Relaxed structures from a DFT study of C on Si's site near the interface of SiO2 on 4H-SiC(1-100)

They can include metastable forms and reference structures, such as a clean host or a free molecule. Learned potentials proposed many of the starting structures, and made any amorphous part.

A periodic cell (C81H4O69Si111, charge +2), relaxed in r2SCAN:
265
Lattice="12.3112 0 0 0 10.0772 0 -0.1149 0.7693 25.09" pbc="T T T"
Si 7.622 5.146 0.165
Si 4.521 5.279 0.193
C 7.801 7.056 0.166
C 1.495 7.186 0.244
C 4.623 7.193 0.16
H 3.032 10.039 0.179
Si 1.484 5.296 0.334
Si 10.765 5.122 0.367
C 10.748 7.02 0.352
Si 6.099 2.693 1.133
Si 3.027 2.789 1.139
C 9.159 4.542 1.13
C 6.08 4.58 1.057
Si 3.062 7.774 1.141
Si 6.162 7.788 1.077
Si -0.005 2.655 1.177
Si 9.188 2.695 1.224
C 0.013 4.547 1.228
C 3.023 4.681 1.232
Si 9.219 7.791 1.224
Si 12.299 7.782 1.199
C 3.048 9.642 1.203
C 6.181 9.66 1.156
C 9.204 9.663 1.175
C 12.245 9.651 1.2
Si 4.598 0.213 2.022
C 4.559 2.107 2.007
Si 1.506 0.199 2.068
Si 7.669 0.201 2.092
Si 10.733 0.199 2.101
C 1.534 2.11 2.07
C 7.639 2.091 2.067
C 10.748 2.088 2.075
Si 6.114 5.22 2.874
Si 9.183 5.215 2.913
C 3.065 7.145 2.923
C 6.159 7.122 2.858
C 9.213 7.113 2.943
C 12.281 7.107 2.946
Si 12.296 5.215 3.007
Si 3.037 5.264 3.001
Si 4.573 2.712 3.797
Si 7.655 2.712 3.827
Si 10.746 2.706 3.836
C 4.593 4.602 3.806
C 7.649 4.601 3.801
C 10.727 4.594 3.818
Si 1.52 7.703 3.848
Si 7.664 7.749 3.825
Si 10.754 7.749 3.848
Si 4.605 7.766 3.791
C 1.506 9.605 3.841
C 4.603 9.649 3.802
C 7.676 9.632 3.845
Si 1.515 2.741 3.861
C 10.74 9.63 3.854
C 1.514 4.67 4.042
Si -0.022 0.179 4.729
Si 3.047 0.179 4.704
Si 6.126 0.198 4.71
Si 9.208 0.193 4.738
C 3.048 2.076 4.701
C 6.116 2.088 4.689
C 9.204 2.087 4.715
C 12.286 2.077 4.711
C 1.506 5.225 5.605
Si 4.545 5.241 5.566
Si 7.66 5.235 5.582
Si 10.783 5.237 5.581
C 1.513 6.92 5.606
C 4.603 7.13 5.567
C 7.672 7.127 5.592
C 10.746 7.12 5.607
Si 3.007 2.74 6.449
C 0.129 4.664 6.396
C 2.885 4.665 6.394
Si 0.002 2.742 6.461
Si 6.116 2.715 6.454
Si 9.218 2.716 6.485
C 6.095 4.602 6.459
C 9.234 4.604 6.477
Si -0.014 7.696 6.5
Si 3.045 7.694 6.478
Si 6.13 7.756 6.477
Si 9.212 7.754 6.497
C -0.012 9.6 6.488
C 3.033 9.6 6.468
C 6.13 9.645 6.479
C 9.22 9.643 6.504
C 4.565 2.102 7.312
C 7.665 2.094 7.346
Si 4.572 10.264 7.347
C 1.499 2.074 7.356
C 10.777 2.112 7.377
Si 1.508 10.255 7.375
Si 7.672 10.277 7.372
Si 10.769 10.27 7.389
Si -0.009 5.24 8.24
Si 3.011 5.237 8.24
Si 6.113 5.236 8.223
C 6.143 7.127 8.241
Si 9.215 5.24 8.252
C -0.033 7.124 8.29
C 3.057 7.123 8.272
C 9.213 7.13 8.267
Si 1.486 2.701 9.124
Si 4.581 2.716 9.069
Si 7.663 2.72 9.113
C 4.587 4.603 9.13
C 7.656 4.607 9.087
Si 4.617 7.742 9.142
C 4.593 9.627 9.116
C 7.681 9.645 9.142
Si 10.763 2.723 9.169
C 1.489 4.589 9.151
C 10.748 4.612 9.174
Si 1.512 7.752 9.161
Si 7.675 7.76 9.152
Si 10.733 7.756 9.185
C 1.502 9.636 9.157
C 10.762 9.646 9.171
C 3.051 2.053 9.918
C 6.106 2.082 9.951
C 9.202 2.088 10.009
Si 3.058 10.235 10.016
Si 6.126 10.274 9.995
Si 9.22 10.281 10.047
C -0.014 2.102 10.11
Si -0.023 10.275 10.093
Si 7.645 5.251 10.831
Si 1.48 5.243 10.918
C 1.516 7.132 10.934
C 4.662 7.125 10.925
C 7.679 7.143 10.933
Si 4.632 5.232 10.963
Si 10.73 5.265 10.995
C 10.71 7.154 10.989
Si 3.034 2.712 11.614
Si 6.054 2.691 11.7
C 3.032 4.597 11.744
Si 9.22 2.692 11.775
C 6.205 4.558 11.841
C 9.117 4.564 11.763
Si 3.105 7.705 11.782
Si -0.034 7.765 11.819
Si 6.172 7.809 11.835
C 3.075 9.578 11.795
C 6.137 9.686 11.761
C 9.223 9.699 11.836
Si -0.019 2.761 11.922
C -0.049 4.651 11.927
Si 9.173 7.82 11.881
C -0.021 9.628 11.886
C 4.515 2.099 12.593
C 7.602 2.122 12.638
C 1.617 2.048 12.666
C 10.73 2.085 12.721
Si 1.562 10.215 12.709
Si 4.59 10.284 12.663
Si 7.65 10.327 12.684
Si 10.76 10.288 12.809
O 8.705 4.952 13.128
O 3.283 6.935 13.232
O 12.229 7.104 13.315
Si 7.153 4.474 13.514
Si 2.989 5.345 13.459
O 6.381 7.494 13.457
O 8.969 7.562 13.507
Si 0.071 5.508 13.628
H 10.661 2.487 13.743
O 7.334 2.847 13.859
O 2.12 2.517 13.953
Si 3.766 2.782 14.14
H 4.628 9.827 14.066
O 1.558 5.244 14.188
O 1.729 9.696 14.227
O 7.607 9.716 14.193
O 4.004 4.408 14.323
Si 7.651 8.085 14.347
O 10.82 9.823 14.372
O 11.372 5.079 14.804
O 6.638 5.122 14.857
O 4.206 2.074 15.491
Si 1.759 8.979 15.681
O 2.79 7.719 15.754
O 7.642 7.8 15.933
Si 11.185 9.399 15.908
O 0.231 8.504 15.96
Si 11.341 4.675 16.377
Si 6.114 5.152 16.392
O 11.025 3.087 16.454
O 5.077 6.397 16.467
O 9.945 8.661 16.601
O 11.518 0.605 16.809
Si 3.986 7.51 16.849
O 2.28 10.086 16.756
Si 4.206 2.827 16.933
O 5.5 3.768 16.956
O 2.966 3.852 17.099
O 0.464 4.924 17.124
O 10.139 5.453 17.105
O 4.622 9.01 17.106
Si 8.498 8.338 17.247
O 7.443 5.252 17.251
Si 11.703 2.027 17.475
O 0.942 2.417 17.718
Si 3.587 10.136 17.732
Si 1.539 3.922 17.838
O 4.179 1.557 17.94
Si 8.807 5.525 18.021
O 7.766 9.627 17.958
O 3.252 7.086 18.237
O 8.667 7.133 18.353
O 11.033 2.141 18.935
O 8.893 4.361 19.166
O 3.179 9.582 19.203
O 1.804 4.336 19.378
Si 8.016 10.198 19.489
Si 3.33 8.005 19.573
O 9.591 9.783 19.612
O 7.888 1.776 19.774
O 4.81 7.768 20.174
Si 8.561 3.229 20.312
O 11.697 8.149 20.343
Si 11.282 2.156 20.535
O 2.09 7.6 20.505
O 7.021 9.308 20.475
Si 10.682 9.372 20.722
Si 1.2 4.334 20.873
O 0.198 3.076 21.029
O 11.541 10.711 21.048
O 9.9 2.773 21.11
O 0.383 5.731 21.082
Si 0.607 7.336 21.077
Si 6.118 8.062 21.062
O 6.953 6.673 21.236
O 7.773 4.152 21.438
O 9.691 8.964 21.939
O 2.429 4.145 21.956
Si 7.793 5.617 22.144
O 9.244 6.39 22.369
O 5.53 8.331 22.549
O 0.589 7.901 22.591
Si 9.377 7.866 23.029
O 2.946 8.939 23.116
Si 2.727 4.504 23.498
Si 1.412 8.791 23.636
Si 4.488 8.923 23.602
O 7.298 5.456 23.701
O 0.79 10.31 23.699
O 4.964 10.492 23.742
O 4.072 5.422 23.784
O 7.654 0.895 23.856
O 10.512 0.874 23.895
O 1.444 5.417 23.933
O 8.025 8.25 23.921
H 10.753 5.469 24.051
O 10.613 8.134 24.075
Si 6.175 1.121 24.541
Si 12.002 1.052 24.563
Si 9.08 1.214 24.584
O 2.849 3.266 24.588
O 5.964 2.729 24.745
O -0.077 2.669 24.786
O 9.085 2.833 24.811

A periodic cell (C81H4O69Si111, charge +1, net moment 1 μB), relaxed in HSE06:
265
Lattice="12.3112 0 0 0 10.0772 0 -0.1149 0.7693 25.09" pbc="T T T"
Si 7.645 5.175 0.189
Si 4.542 5.292 0.192
C 7.786 7.08 0.207
C 4.626 7.203 0.163
H 3.042 10.053 0.19
C 1.509 7.197 0.257
Si 10.79 5.157 0.414
Si 1.492 5.31 0.355
C 10.765 7.047 0.388
Si 6.117 2.698 1.143
C 9.174 4.55 1.147
C 6.093 4.584 1.059
Si 3.079 7.783 1.124
Si 6.188 7.779 1.056
Si 0.006 2.664 1.209
Si 9.204 2.704 1.242
Si 3.041 2.793 1.151
C 3.041 4.685 1.226
Si 9.233 7.765 1.211
Si 12.3 7.778 1.194
C 3.058 9.652 1.213
C 6.188 9.663 1.17
C 9.212 9.66 1.197
C 12.259 9.657 1.223
C 0.034 4.555 1.273
Si 4.615 0.214 2.024
C 4.571 2.111 2.012
Si 1.518 0.205 2.074
Si 7.683 0.196 2.097
Si 10.738 0.195 2.111
C 1.548 2.121 2.093
C 7.65 2.093 2.077
C 10.758 2.088 2.095
Si 6.141 5.224 2.867
Si 9.198 5.218 2.924
C 6.169 7.122 2.857
C 3.087 7.154 2.912
Si 0.003 5.244 3.037
Si 3.105 5.288 2.96
C -0.014 7.123 2.958
C 9.225 7.112 2.961
Si 4.593 2.706 3.796
Si 7.667 2.708 3.832
Si 10.754 2.702 3.85
C 4.613 4.603 3.802
C 7.66 4.597 3.807
C 10.745 4.59 3.838
Si 1.537 7.721 3.81
Si 7.68 7.741 3.816
Si 10.757 7.742 3.845
Si 4.632 7.772 3.778
C 1.52 9.61 3.847
C 4.614 9.651 3.805
Si 1.54 2.734 3.883
C 7.682 9.627 3.853
C 10.748 9.625 3.866
C 1.57 4.701 4.076
Si -0.014 0.167 4.728
Si 3.065 0.173 4.7
Si 6.14 0.193 4.709
Si 9.213 0.182 4.74
C -0.015 2.076 4.724
C 3.066 2.069 4.697
C 6.125 2.085 4.69
C 9.21 2.079 4.723
C 1.893 5.366 5.401
Si 4.611 5.258 5.543
Si 7.643 5.228 5.584
Si 10.696 5.218 5.597
C 1.615 6.876 5.557
C 4.626 7.133 5.564
C 7.677 7.117 5.591
C 10.757 7.098 5.607
C 2.883 4.695 6.339
Si 3.002 2.729 6.429
Si 6.113 2.702 6.454
Si 9.2 2.691 6.496
Si 12.261 2.668 6.495
C 6.089 4.591 6.461
C 9.17 4.583 6.491
Si -0.005 7.645 6.495
Si 3.088 7.712 6.487
Si 9.213 7.736 6.496
Si 6.15 7.756 6.477
C 0.001 9.561 6.483
C 3.04 9.602 6.465
C 6.13 9.642 6.479
C 9.215 9.62 6.502
C 12.065 4.507 6.613
C 1.492 2.071 7.347
C 4.551 2.106 7.299
C 7.65 2.077 7.348
Si 4.577 10.264 7.343
C 10.736 2.046 7.4
Si 1.512 10.241 7.371
Si 10.758 10.22 7.394
Si 7.671 10.262 7.372
Si 6.102 5.229 8.226
Si 2.998 5.256 8.233
C 6.139 7.119 8.236
Si 9.189 5.221 8.269
Si 12.236 5.213 8.319
C -0.033 7.096 8.286
C 3.056 7.13 8.267
C 9.207 7.113 8.265
Si 1.477 2.688 9.121
Si 4.569 2.709 9.062
Si 7.648 2.705 9.117
C 1.476 4.58 9.132
C 4.562 4.599 9.107
C 7.631 4.593 9.087
Si 4.621 7.739 9.139
Si 7.67 7.747 9.15
C 1.495 9.627 9.149
C 4.587 9.623 9.106
C 7.674 9.631 9.137
Si 10.738 2.696 9.188
C 10.696 4.59 9.228
Si 1.507 7.745 9.156
Si 10.724 7.737 9.185
C 10.755 9.622 9.173
C 3.04 2.043 9.899
C 6.087 2.073 9.934
C 9.179 2.072 10.013
Si 3.054 10.226 10.005
Si 6.119 10.267 9.982
Si 9.209 10.267 10.042
C -0.024 2.09 10.099
Si -0.029 10.263 10.086
Si 7.63 5.232 10.835
Si 1.471 5.231 10.911
Si 4.622 5.22 10.95
C 1.509 7.121 10.922
C 4.657 7.113 10.912
C 7.672 7.131 10.925
Si 10.697 5.249 11.032
C 10.703 7.142 10.986
Si 3.024 2.694 11.6
Si 6.049 2.673 11.692
C 3.021 4.584 11.721
C 6.128 9.677 11.742
Si 9.194 2.682 11.787
C 6.181 4.546 11.823
C 9.097 4.561 11.779
Si 3.103 7.694 11.763
Si -0.04 7.756 11.806
Si 6.168 7.804 11.821
C 3.067 9.565 11.78
C 9.214 9.693 11.827
Si -0.024 2.746 11.919
C 12.255 4.642 11.918
Si 9.163 7.818 11.867
C -0.026 9.62 11.878
C 1.604 2.046 12.642
C 4.502 2.088 12.572
C 7.585 2.119 12.614
Si 4.584 10.277 12.638
C 10.723 2.084 12.702
Si 1.564 10.217 12.686
Si 7.637 10.331 12.655
Si 10.753 10.289 12.789
O 8.661 4.941 13.123
O 3.279 6.919 13.208
O 12.225 7.092 13.299
Si 2.982 5.332 13.431
O 6.378 7.505 13.444
Si 7.121 4.444 13.501
O 8.96 7.565 13.493
Si 0.073 5.5 13.613
H 10.656 2.476 13.726
O 7.281 2.832 13.847
O 2.112 2.527 13.916
H 4.627 9.824 14.041
Si 3.752 2.775 14.111
O 1.559 5.246 14.171
O 1.736 9.709 14.211
O 7.598 9.726 14.166
O 3.994 4.398 14.296
Si 7.647 8.1 14.325
O 10.817 9.833 14.359
O 6.607 5.118 14.835
O 11.388 5.079 14.805
O 4.182 2.085 15.476
O 2.789 7.736 15.741
Si 1.763 8.997 15.663
O 7.649 7.832 15.915
O 0.235 8.53 15.945
Si 11.185 9.416 15.89
Si 11.343 4.676 16.375
Si 6.102 5.157 16.368
O 11.028 3.091 16.454
O 5.072 6.405 16.453
O 9.953 8.677 16.594
O 2.288 10.092 16.746
O 11.515 0.618 16.797
Si 3.986 7.523 16.829
Si 4.198 2.835 16.913
O 5.486 3.78 16.944
O 2.958 3.851 17.108
O 0.456 4.923 17.14
O 10.133 5.442 17.097
O 4.627 9.019 17.08
O 7.433 5.262 17.222
Si 8.504 8.354 17.231
Si 11.702 2.032 17.474
O 0.938 2.421 17.721
Si 3.599 10.143 17.711
Si 1.535 3.922 17.848
O 4.19 1.562 17.916
Si 8.793 5.528 17.998
O 7.786 9.638 17.965
O 3.262 7.107 18.221
O 8.665 7.136 18.322
O 11.039 2.143 18.934
O 8.861 4.369 19.147
O 3.208 9.596 19.186
O 1.806 4.332 19.386
Si 8.017 10.209 19.5
Si 3.347 8.02 19.557
O 9.585 9.792 19.645
O 7.884 1.789 19.784
O 4.823 7.769 20.157
Si 8.548 3.254 20.312
O 11.709 8.182 20.366
Si 11.275 2.175 20.534
O 2.097 7.629 20.477
O 7.01 9.322 20.47
Si 10.677 9.388 20.758
Si 1.2 4.351 20.881
O 0.185 3.103 21.027
O 11.527 0.662 21.061
O 9.897 2.806 21.091
O 0.406 5.759 21.072
Si 0.627 7.365 21.076
Si 6.117 8.074 21.066
O 6.953 6.692 21.259
O 7.783 4.189 21.442
O 2.416 4.156 21.976
O 9.698 8.972 21.969
Si 7.809 5.649 22.17
O 9.251 6.417 22.39
O 5.498 8.354 22.531
O 0.642 7.914 22.588
Si 9.39 7.888 23.086
O 2.95 8.99 23.146
Si 2.724 4.513 23.518
Si 4.492 8.943 23.615
O 7.317 5.473 23.725
Si 1.419 8.809 23.656
O 0.787 10.321 23.721
O 4.071 5.426 23.792
O 4.989 10.502 23.755
O 7.67 0.912 23.883
O 10.522 0.887 23.927
O 8.021 8.25 23.931
O 1.444 5.418 23.961
H 10.789 5.482 24.104
O 10.661 8.107 24.075
Si 6.193 1.127 24.564
Si 12.007 1.061 24.595
Si 9.092 1.219 24.62
O 2.853 3.274 24.604
O -0.063 2.675 24.82
O 5.975 2.732 24.761
O 9.102 2.837 24.836

A periodic cell (C81H4O69Si111), relaxed in HSE06:
265
Lattice="12.3112 0 0 0 10.0772 0 -0.1149 0.7693 25.09" pbc="T T T"
Si 7.627 5.166 0.205
Si 4.518 5.281 0.224
C 7.77 7.071 0.217
C 4.609 7.193 0.182
H 3.027 10.031 0.203
C 1.495 7.183 0.269
Si 10.771 5.145 0.413
Si 1.48 5.295 0.368
C 10.752 7.036 0.395
C 6.077 4.575 1.073
Si 6.171 7.769 1.074
Si -0.006 2.649 1.205
Si 6.099 2.69 1.157
Si 9.19 2.696 1.247
Si 3.024 2.786 1.164
C 9.157 4.541 1.151
Si 3.06 7.764 1.157
Si 9.22 7.755 1.22
Si 12.288 7.761 1.212
C 3.043 9.634 1.227
C 12.244 9.64 1.229
C 6.173 9.653 1.181
C 9.198 9.651 1.203
C 0.012 4.537 1.255
C 3.019 4.677 1.252
Si 4.598 0.203 2.039
C 4.555 2.1 2.021
Si 1.504 0.188 2.088
Si 7.67 0.189 2.107
Si 10.727 0.185 2.118
C 1.533 2.1 2.088
C 7.637 2.085 2.081
C 10.745 2.078 2.092
Si 6.112 5.215 2.891
Si 9.183 5.211 2.934
C 3.062 7.137 2.939
C 6.153 7.114 2.869
Si -0.011 5.208 3.032
Si 3.035 5.257 3.024
C 9.212 7.106 2.967
C 12.285 7.099 2.966
Si 4.572 2.704 3.809
Si 7.654 2.705 3.838
Si 10.745 2.699 3.849
C 4.591 4.593 3.816
C 7.646 4.592 3.812
C 10.726 4.585 3.83
Si 7.667 7.734 3.823
Si 4.609 7.754 3.794
C 4.599 9.639 3.816
Si 1.515 2.735 3.875
Si 1.517 7.689 3.858
Si 10.75 7.734 3.85
C 1.504 9.594 3.858
C 7.671 9.622 3.859
C 10.738 9.619 3.868
C 1.513 4.665 4.064
Si 3.047 0.168 4.709
Si 6.126 0.187 4.713
Si 9.206 0.182 4.74
Si 12.287 0.169 4.734
C 3.046 2.066 4.707
C 6.114 2.078 4.693
C 9.202 2.077 4.72
C 12.285 2.068 4.718
C 1.509 5.214 5.619
Si 4.541 5.232 5.573
Si 7.66 5.227 5.588
Si 10.787 5.23 5.588
C 1.513 6.901 5.617
C 4.601 7.121 5.574
C 7.668 7.119 5.598
C 10.746 7.113 5.614
C 0.136 4.66 6.394
C 2.874 4.661 6.393
Si 0.002 2.736 6.463
Si 3.005 2.733 6.451
Si 6.115 2.706 6.453
Si 9.218 2.707 6.487
C 6.091 4.593 6.458
C 9.234 4.596 6.477
Si -0.013 7.683 6.497
Si 3.043 7.682 6.476
Si 6.131 7.746 6.474
Si 9.211 7.744 6.492
C -0.013 9.59 6.492
C 3.03 9.59 6.472
C 6.127 9.636 6.482
C 9.218 9.635 6.506
C 4.562 2.094 7.305
C 7.663 2.085 7.341
Si 4.57 10.255 7.34
C 1.497 2.065 7.353
C 10.776 2.105 7.374
Si 1.507 10.246 7.369
Si 7.671 10.268 7.365
Si 10.77 10.262 7.383
Si -0.01 5.231 8.237
Si 3.01 5.228 8.238
Si 6.112 5.227 8.219
Si 9.216 5.23 8.249
C 6.141 7.118 8.239
C -0.035 7.116 8.29
C 3.056 7.115 8.272
C 9.211 7.122 8.264
Si 1.485 2.691 9.117
Si 4.582 2.707 9.059
Si 7.662 2.712 9.104
C 1.486 4.581 9.144
C 4.583 4.595 9.121
C 7.653 4.599 9.073
Si 4.617 7.733 9.132
Si 7.674 7.751 9.142
C 4.591 9.619 9.108
C 7.68 9.636 9.134
Si 10.76 2.715 9.165
C 10.748 4.606 9.166
Si 1.512 7.745 9.151
Si 10.732 7.749 9.175
C 1.5 9.628 9.152
C 10.76 9.64 9.164
C 3.05 2.044 9.899
C 6.103 2.074 9.933
C 9.199 2.084 9.995
Si 3.058 10.227 9.999
Si 6.125 10.268 9.974
Si 9.218 10.277 10.03
C -0.016 2.096 10.097
Si -0.023 10.27 10.079
Si 7.645 5.237 10.816
Si 1.477 5.234 10.905
Si 4.635 5.222 10.946
C 1.515 7.125 10.925
C 4.663 7.115 10.915
C 7.679 7.135 10.923
Si 10.724 5.258 10.987
C 10.709 7.152 10.98
Si 3.033 2.699 11.593
Si 6.063 2.678 11.685
C 3.031 4.587 11.722
C 9.119 4.565 11.745
C 6.136 9.682 11.74
Si 9.209 2.687 11.765
C 6.2 4.551 11.818
Si 3.109 7.696 11.761
Si -0.034 7.761 11.8
Si 6.174 7.808 11.815
C 3.074 9.568 11.781
C 9.221 9.699 11.82
Si -0.016 2.751 11.909
C -0.051 4.648 11.913
Si 9.171 7.822 11.859
C -0.02 9.625 11.877
C 1.612 2.051 12.638
C 4.513 2.094 12.57
C 7.601 2.127 12.604
Si 4.592 10.282 12.632
Si 7.647 10.338 12.646
C 10.731 2.09 12.695
Si 1.57 10.222 12.678
Si 10.759 10.295 12.78
O 8.693 4.953 13.098
O 3.283 6.923 13.212
O 12.225 7.098 13.298
Si 2.986 5.335 13.425
O 6.384 7.515 13.444
Si 7.152 4.455 13.481
O 8.967 7.576 13.491
Si 0.075 5.504 13.603
H 10.659 2.483 13.717
O 7.316 2.845 13.839
O 2.119 2.529 13.916
H 4.635 9.833 14.037
Si 3.758 2.781 14.103
O 1.561 5.249 14.166
O 1.737 9.717 14.209
O 7.606 9.738 14.163
O 3.996 4.405 14.301
Si 7.654 8.113 14.316
O 10.821 9.842 14.357
O 6.634 5.125 14.82
O 11.399 5.088 14.81
O 4.184 2.09 15.471
O 2.793 7.741 15.742
Si 1.768 9.004 15.656
O 7.656 7.845 15.911
O 0.24 8.538 15.947
Si 11.19 9.425 15.884
Si 6.115 5.162 16.347
Si 11.354 4.683 16.375
O 5.081 6.409 16.442
O 11.038 3.099 16.46
O 9.959 8.69 16.599
O 2.297 10.098 16.74
O 11.523 0.625 16.795
Si 3.995 7.526 16.823
Si 4.208 2.84 16.905
O 5.497 3.786 16.927
O 2.969 3.854 17.118
O 0.467 4.926 17.147
O 10.144 5.447 17.103
O 4.636 9.022 17.075
O 7.441 5.267 17.211
Si 8.508 8.361 17.229
Si 11.71 2.036 17.476
O 0.946 2.424 17.725
Si 3.608 10.148 17.703
O 4.205 1.566 17.909
Si 1.545 3.924 17.855
Si 8.797 5.531 17.994
O 7.785 9.64 17.971
O 3.275 7.109 18.218
O 8.669 7.14 18.317
O 11.045 2.14 18.935
O 8.856 4.37 19.142
O 3.213 9.601 19.177
O 1.814 4.329 19.394
Si 8.011 10.207 19.509
Si 3.345 8.026 19.554
O 9.579 9.793 19.655
O 7.88 1.791 19.788
O 4.815 7.775 20.164
Si 8.543 3.26 20.314
O 11.702 8.184 20.373
Si 11.274 2.177 20.537
O 2.085 7.639 20.461
O 7.002 9.322 20.477
Si 10.669 9.388 20.771
Si 1.204 4.352 20.89
O 0.186 3.105 21.026
O 11.519 0.664 21.067
O 9.896 2.813 21.086
O 0.406 5.76 21.064
Si 0.623 7.367 21.081
Si 6.105 8.075 21.084
O 6.937 6.691 21.265
O 7.776 4.193 21.439
O 2.416 4.158 21.984
O 9.688 8.97 21.977
Si 7.797 5.651 22.181
O 9.239 6.42 22.382
O 5.483 8.35 22.543
O 0.641 7.905 22.591
Si 9.38 7.885 23.097
O 2.938 8.979 23.154
Si 2.718 4.512 23.535
Si 4.477 8.931 23.64
O 7.309 5.469 23.73
Si 1.41 8.794 23.676
O 0.768 10.304 23.723
O 4.062 5.425 23.81
O 4.975 10.492 23.766
O 7.654 0.902 23.89
O 10.504 0.874 23.931
O 8.008 8.238 23.936
O 1.436 5.418 23.962
H 10.749 5.483 24.098
O 10.652 8.102 24.08
Si 11.991 1.042 24.605
Si 6.178 1.117 24.58
Si 9.076 1.208 24.631
O 2.844 3.268 24.609
O -0.079 2.657 24.814
O 5.961 2.724 24.77
O 9.086 2.828 24.838
